| Crystal | Space group | Case | Functional | Remark | Substitutional energy [eV] |
|---|---|---|---|---|---|
| Mn4PAs3 | Pm | Fe substituting for Mn (site 2 of 4), 1 in every 16 substituted | DFT-r2SCAN | doubtful | 0.93 |
| MgLaNO | Pca2_1 | Bi substituting for Mg, 1 in every 8 substituted | DFT-PBEsol | - | 4.85 |
| Mg3N2 | Ia-3 | F substituting for N (site 1 of 2), 1 in 16 | DFT-r2SCAN | - | -1.13 |
| Nb6IrNi | Pm-3 | Au substituting for Ir, 1 in 4 | DFT (LDA) | doubtful: it includes the strain energy of another functional's geometry | 1.37 |